{"formula": "SnGeSe3", "sg": "No. 162", "case": "antimony incorporated on the tin sublattice, 1/6 substitution", "xc": "rev-vdW-DF2", "substitution energy [eV]": 0.3}
{"formula": "Mg8SiSn3", "sg": "No. 221", "case": "gallium incorporated on the tin sublattice, 1/6 substitution", "xc": "r2SCAN meta-GGA", "substitution energy [eV]": 0.5}
{"formula": "InGaAl2P4", "sg": "No. 17", "case": "silicon incorporated on the phosphorus sublattice (next to 4 Al), 1/16 substitution", "xc": "vdW-DF2", "remark": "doubtful: it includes the strain energy of another functional's geometry", "substitution energy [eV]": 2.4}
{"formula": "Ti3Pd5", "sg": "No. 123", "case": "yttrium incorporated on the palladium sublattice (next to 5 Pd and 5 Ti), 1/20 substitution", "xc": "GGA-PBEsol", "substitution energy [eV]": 1.4}
{"formula": "hcp Ru", "sg": "P63/mmc", "case": "Mg substituting for Ru, 1 in 36", "xc": "PET-MAD-S 1.6 (machine-learned potential)", "substitution energy [eV]": 0.3}
{"formula": "Al2S3", "sg": "No. 148", "case": "silicon incorporated on the aluminum sublattice (site 2 of 3), 1/16 substitution", "xc": "r2SCAN meta-GGA", "substitution energy [eV]": 3.0}
{"formula": "PbS", "sg": "P21/m", "case": "Al substituting for Pb (6-fold site), 1 in 16", "xc": "r2SCAN+rVV10", "substitution energy [eV]": -0.3}
{"formula": "Ru2NiCuAl4", "sg": "Cm", "case": "Co substituting for Ni, 1 in 4", "xc": "r2SCAN meta-GGA", "substitution energy [eV]": 0.4}
{"formula": "Sr2Au4Ga3Al", "sg": "No. 21", "case": "palladium incorporated on the gold sublattice (site 3 of 3), 1/12 substitution", "xc": "SevenNet-0 (machine-learned potential)", "substitution energy [eV]": -0.4}
{"formula": "chalcopyrite AgGaSe2", "sg": "No. 122", "case": "gold incorporated on the gallium sublattice, 1/8 substitution", "xc": "HSE06 hybrid DFT", "remark": "doubtful: it includes the strain energy of another functional's geometry", "substitution energy [eV]": 3.4}
{"formula": "BaLaZn2Si2", "sg": "No. 164", "case": "gallium incorporated on the zinc sublattice, 1/8 substitution", "xc": "r2SCAN meta-GGA", "substitution energy [eV]": -0.4}
{"formula": "SrYCuS3", "sg": "No. 63", "case": "scandium incorporated on the yttrium sublattice, 1/6 substitution", "xc": "r2SCAN meta-GGA", "substitution energy [eV]": 0.6}